{"formula": "α-Al2O3", "sg": "R-3c", "case": "F on O's site next to interstitial H, charge +1, spin 1/2, about C1 symmetry, nucleus: H with 2 Al at 1.93 to 2.02 Å, 5 O at 1.99 to 2.06 Å and 1 F at 2.01 Å, part of the defect and with the most spin", "xc": "hybrid DFT (HSE06)", "remark": "this charge is never the stable one", "¹H A-tensor principal component of least magnitude [MHz]": 1391, "¹H principal hyperfine coupling constant (intermediate in magnitude) [MHz]": 1394, "¹H principal hyperfine coupling constant (largest in magnitude) [MHz]": 1417}
{"formula": "beta-Si3N4", "case": "H_i-Va_N pair, charge -3, spin 1/2, on the N site with 3 Si at a mean 1.74 Å, about Cs symmetry, nucleus: H with 1 Si at 1.57 Å, part of the defect, 1.57 Å from the atom with the most spin", "xc": "hybrid DFT (HSE06)", "¹H A-tensor principal component of least magnitude [MHz]": -5.23, "¹H principal hyperfine coupling constant (intermediate in magnitude) [MHz]": -12.4, "¹H principal hyperfine coupling constant (largest in magnitude) [MHz]": -18.2}
{"formula": "m-HfO2", "case": "H_i-F_i pair, charge -1, spin 1/2, about C1 symmetry, nucleus: H with 1 O at 0.97 Å and 1 Hf at 2.42 Å, part of the defect, 2.42 Å from the atom with the most spin", "xc": "hybrid DFT (HSE06)", "remark": "this charge is never the stable one", "¹H A-tensor principal component of least magnitude [MHz]": 7.72, "¹H principal hyperfine coupling constant (intermediate in magnitude) [MHz]": 9.30, "¹H principal hyperfine coupling constant (largest in magnitude) [MHz]": 14.4}